{"compound": "Ti₃Ni₄Ge₄", "space_group": "Immm", "system": "under 9 GPa pressure", "method": "PBEsol", "calculated band gap [eV]": 0.00}
{"compound": "BaAl₂ZrO₆", "space_group": "P2₁/c", "system": "+1.2% (001) biaxial strain", "method": "rigid-ion Morse (force field)", "average volume per atom [Å3/atom]": 13.4}
{"compound": "D019 Fe₃Ga", "space_group": "P6₃/mmc", "system": "(0001) in-plane biaxial strain of +3%, no out-of-plane cell relaxation", "method": "GAM", "net magnetization [μB per atom]": 2.04}
{"compound": "GaAl₄P₂As₃", "space_group": "I4̄m2", "method": "PBEsol", "heat of formation [eV atom⁻¹]": -0.45}
{"compound": "Hf₄ZrTiS₂Se₁₀", "space_group": "P1", "system": "+3% (001) biaxial strain", "method": "HSE06+D3(BJ)", "calculated band gap [eV]": 1.03}
{"compound": "VZr₂SSe₅", "space_group": "Cm", "method": "rev-vdW-DF2", "DOS near EF (about ±0.2 eV) [states/eV per atom]": 0.527, "spin polarization P close to the Fermi level [%]": 79.07, "largest single-site spin moment (m_max) [μ_B]": 1.112}
{"compound": "UCu₂Ge₂", "space_group": "P4/nmm", "method": "HSE06", "DOS near EF (about ±0.2 eV) [states/eV per atom]": 0.217, "spin polarization P close to the Fermi level [%]": 30.95, "largest single-site spin moment (m_max) [μ_B]": 2.068, "lab value": "UCu2Ge2 (ThCr2Si2 type, I4/mmm): ordered moment = 1.6 μB (for U)"}
{"compound": "Ba2Pb2As2O", "space_group": "I4/mmm", "method": "MACE-MPA-0 (machine-learned potential)", "bulk modulus K [GPa]": 39}
{"compound": "YGeTaO6", "space_group": "P42nm", "method": "mBJ", "hole effective mass mh* harmonically averaged over directions [m₀]": 2.857}
{"compound": "AgCu₄Sn", "space_group": "F4̄3m", "method": "HSE12s", "DOS near EF (about ±0.2 eV) [states/eV per atom]": 0.323}
{"compound": "Mg2Ga", "space_group": "P-62c", "method": "AM05", "DOS near EF (about ±0.4 eV) [states/eV per atom]": 0.347}
{"compound": "Pb₂HfSe₄", "space_group": "I4/mmm", "method": "SCAN", "remark": "doubtful: it includes the strain energy of another functional's geometry", "heat of formation [eV atom⁻¹]": -0.70}
{"compound": "InGaO₃", "space_group": "C2/c", "method": "r2SCANh", "calculated band gap [eV]": 2.98, "lab value": "InGaO3 (β-Ga2O3 type, C2/m): band gap = 3.3 eV (approximate)"}
{"compound": "Ni7SiAs2", "space_group": "I4/mmm", "method": "PBEsol", "R(589 nm) [%]": 63.98, "refractive index at a wavelength of 589 nm": 2.152, "589 nm extinction coefficient": 3.736, "refractive index at a wavelength of 193 nm": 1.666, "193 nm extinction coefficient": 1.811}
{"compound": "Ir₃Si₄", "space_group": "R3̄m", "method": "OFR2", "remark": "doubtful: it includes the strain energy of another functional's geometry", "heat of formation [eV atom⁻¹]": -0.53}
{"compound": "PtNi₂CuAl₄", "space_group": "P4mm", "method": "HSE06", "DOS near EF (about ±0.2 eV) [states/eV per atom]": 0.241, "Young's modulus (Voigt–Reuss–Hill average) [GPa]": 170.5, "C11 [GPa]": 203.8, "C12 [GPa]": 127.3, "C13 [GPa]": 144.6, "C33 [GPa]": 197.1}